Calculations on an F atom (bonded to P; accepting 2 H bonds from O; one of 4 alike) of intact adsorbed PF5 on hydroxylated α-Al2O3(0001) surface with 15.3 bridging OH groups per nm² (surface coverage 0.73 nm⁻²) with r2SCAN+rVV10 (remark: at best metastable, as a reacted form is lower; a bond of the surface opens) yield a bonded F–P distance of 1.62 Å, a length of the shortest hydrogen bond accepted from O (H to acceptor) of 1.95 Å and a height above the topmost non-hydrogen atom of the adsorbate-free surface of 2.3 Å. With DFT-r2SCAN, we obtain for an interstitial H atom near the interface of an Al2O3 layer on Si(001) (0.2 Å into the Si from interface 2, the lower (001) face of Si against Al2O3, bonded to 1 O at charge +1, bonded to 1 Si at charge -1) (remark: one site in one model; a metastable level in HSE06; not converged with the cell's size; its depth differs with its charge; the same calculation in HSE06 missed its lab check) a +1/0 trap level above the silicon valence band edge of 0.56 eV. Calculations on the reaction O-[C3H9Si]* + Ru(EtCp)2 → O-Ru(EtCp)* + [C3H9Si]EtCp (Ru(EtCp)2 = bis(ethylcyclopentadienyl)ruthenium) at a full inhibitor layer of (diethylamino)trimethylsilane (bound by SiMe3(NEt2) + H* → SiC3H9* + C4H11N; 0.7 per nm²) on methylated amorphous SiO2 (a model of SiOCH), with 2.8 Si-CH3 and 1.4 OH per nm² (1.45 nm² cell, gas at 10 Pa) with transition-state theory on optB88-vdW//r2SCAN+rVV10 (remark: not checked against measurements; from a constrained structure, not a true saddle; one patch of a glass that a learned potential made; the final products' energy is unknown; the slab may have a lower form; with estimated vibrations) yield a log10(r_net / s⁻¹) per site at 150 °C, competing reactions neglected of -41.0, a log10(r_net / s⁻¹) per site at 250 °C, competing reactions neglected of -33.4 and a log10(r_net / s⁻¹) per site at 350 °C, competing reactions neglected of -28.2. Calculations on the reaction GeH3C4H9(g) → GeH2C4H9* + H* (dissociative adsorption) at two bonded surface atoms (bare Si and bare Si) on otherwise H-covered Si(110) (1.25 nm² cell) with transition-state theory on rev-vdW-DF2//r2SCAN+rVV10 (remark: r2SCAN+rVV10 missed its lab check on barriers) yield a common logarithm of the rate constant in s⁻¹ for the adsorbed reactant to cross the barrier at 400 °C of 10.2, a common logarithm of the rate constant in s⁻¹ for the adsorbed reactant to cross the barrier at 600 °C of 10.8, a common logarithm of the rate constant in s⁻¹ for the adsorbed reactant to cross the barrier at 800 °C of 11.2 and a common logarithm of the rate constant in s⁻¹ for the adsorbed reactant to cross the barrier at 1000 °C of 11.5. Calculations on a free-standing (-101) slab of monoclinic (P21/c) HfO2 with 8 cation layers (top and bottom surfaces each with 1 × (3 O exchanged for 2 N) per 35 Å² cell) with r2SCAN+rVV10 (remark: not checked against measurements) yield a surface excess stress parallel to the cell edge of length 5.18 Å (positive values indicate tension) of -0.45 N/m, a surface stress τ transverse to the 5.18 Å unit-cell edge (τ > 0 tensile) of 0.27 N/m and a magnitude of the shear component of the surface stress along the 5.18 Å axis of 0.00 N/m. Calculations on the Si adatom on Si/Ti-terminated C54 TiSi2(100) (ideal cut, with a the shortest axis and c the longest) with r2SCAN + transition-state theory with r2SCAN vibrations (remark: this method missed its lab check on pure metals' adatoms; a lower path may exist; this ideal face wouldn't be stable in equilibrium; the path runs obliquely to this direction) yield a log10 of the defect diffusion coefficient along [0-11] in cm²/s at 300 °C of -12.8. With DFT-HSE06, we obtain for magnesium at the boron position in c-BN (remark: not checked against measurements) a highest stable charge state of 1 e and a minimum stable charge q_min of -1 e. Calculations on Te-doped Si3Ge (P-4m2, 1.5×10²¹ cm⁻³, 4.17% of Si sites substituted) (ordered alloy, periodic array of neutral dopants, site beside 2 Si and 2 Ge, at the undoped r2SCAN lattice, site symmetry mm2, no spin-orbit coupling) with LAK on r2SCAN geometries (remark: the same calculation in HSE06 missed its lab check; another form is close in energy, and other methods may prefer it) yield a free-carrier optical mass for light polarised along c (rigid-band host, equal electron concentration) of 0.530 m₀ and a free-carrier optical mass for light polarized perpendicular to c (rigid-band host, equal electron concentration) of 0.445 m₀. With RPBE ΔSCF on r2SCAN+rVV10 geometries, we obtain for a C atom (bonded to 2 H and 2 C; C-C 1.50 to 1.52 Å) of gaseous (1,5-cyclooctadiene)(ethylcyclopentadienyl)iridium (Ir(EtCp)(cod)) (isolated molecule) (remark: its lab check passed, but lacked some of these elements) a C 1s core ionization energy (vacuum-level reference, calibrated using one measured peak) of 290.56 eV and a C 1s core-level shift with respect to C bound to 4 H atoms in gaseous CH4 of -0.28 eV. Calculations on the gas-phase dissociative ionization e⁻ + SiCl3(dmae) → SiCl2(dmae) + Cl⁺ + 2 e⁻ (dmae: 2-dimethylaminoethoxo) with B2GP-PLYP-D3(BJ)//ωB97X-D3(BJ) (remark: not checked against measurements) yield a thermochemical reaction threshold ΔE(0 K) of 17.36 eV. With transition-state theory on r2SCAN+rVV10, we obtain for the reaction Ru(tmm)(CO)3 → Ru(tmm)(CO)2* + CO (Ru(tmm)(CO)3 = tricarbonyl(trimethylenemethane)ruthenium) on hydroxylated m-ZrO2(-111), bridging OH coverage 4.5 nm⁻² (in-plane cell area 1.33 nm², pressure of the gas 10 Pa) (remark: this method missed its lab check on sticking probabilities) a log10(r_net / s⁻¹) per site at 150 °C, competing reactions neglected of -9.9, a log10(r_net / s⁻¹) per site at 250 °C, competing reactions neglected of -8.2, a log10(r_net / s⁻¹) per site at 350 °C, competing reactions neglected of -7.0 and a log10(r_net / s⁻¹) per site at 450 °C, competing reactions neglected of -6.1. With optB88-vdW//rev-vdW-DF2, we obtain for H loss from SiH3N(C(CH3)(NCH3))(CH3)* to give SiH2N(C(CH3)(NCH3))(CH3)* + H* on the Ni/Si-terminated (111) facet of NiSi (remark: not checked against measurements) a reaction energy with each species adsorbed separately of -0.80 eV.